First-principles data

With PBE, we obtain for orthorhombic ordered Hf₀.₅Zr₀.₅ (Cmmm) (pressurized to 3 GPa) a theoretical VBM–CBM gap of 0.00 eV.
With PBEsol, we obtain for ScNbGa2 (Pmmm) a theoretical VBM–CBM gap of 0.00 eV.
With PBEsol, we obtain for orthorhombic S₅TeZr (Amm2) a theoretical VBM–CBM gap of 0.00 eV.
With r2SCAN+SOC, we obtain for rock-salt CsF a theoretical VBM–CBM gap of 5.90 eV. In the lab, it shows a band gap of 9.9 eV (rocksalt).